a-In-Zn-O (cation ratio In:Zn = 1:2), Zn atom (bonded to 4 O; 2.37 Å from the defect) at interstitial H (charge +1; as a hydroxyl; nearest metals Zn at 2.4 Å, Zn at 2.4 Å, Zn at 2.5 Å, Zn at 2.6 Å and In at 2.8 Å) by HSE06 on r2SCAN geometries (remark: such values missed their lab check; a learned potential made the glass; the sign means little, as η is near 1) => C_Q(⁶⁷Zn) -19.2 MHz
a-Ga-Zn-O (cation ratio Ga:Zn = 1:2), Zn atom (bonded to 4 O; 2.96 Å from the defect) at an O vacancy holding one H (charge -1; as H on metal; the missing O was bonded to 1 Ga and 3 Zn; nearest metals Zn at 1.3 Å, Ga at 1.7 Å, Zn at 2.0 Å, Zn at 2.1 Å and Zn at 3.2 Å) by LAK on r2SCAN geometries (remark: such values missed their lab check; a learned potential made the glass; it may ionize in a larger cell; metals trap two of the electrons, and in HSE06 such forms are almost never as stable as charge +1) => C_Q(⁶⁷Zn) -25.7 MHz
a-In-Zn-O (cation ratio In:Zn = 1:5), Zn atom (bonded to 5 O; 3.86 Å from the defect) at an O vacancy holding one H (charge +1; as H on metal; the missing O was bonded to 4 Zn; nearest metals Zn at 1.9 Å, Zn at 2.0 Å, Zn at 2.1 Å, Zn at 2.1 Å and Zn at 3.5 Å) by HSE06 on r2SCAN geometries (remark: such values missed their lab check; a learned potential made the glass) => C_Q(⁶⁷Zn) 10.7 MHz
a-Ga-Zn-O (cation ratio Ga:Zn = 1:1), Zn atom (bonded to 4 O; 2.69 Å from the defect) at interstitial H (charge +1; as a hydroxyl; nearest metals Ga at 2.4 Å, Zn at 2.7 Å, Ga at 2.8 Å, Zn at 2.8 Å and Ga at 3.4 Å) by LAK on r2SCAN geometries (remark: such values missed their lab check; a learned potential made the glass; the sign means little, as η is near 1) => C_Q(⁶⁷Zn) -26.1 MHz